DFT results

crystal  space group  theory  cell volume per atom [A^3/atom]
HgZn<sub>4</sub>Se<sub>4</sub>Te  Imm2  PBEsol  24.6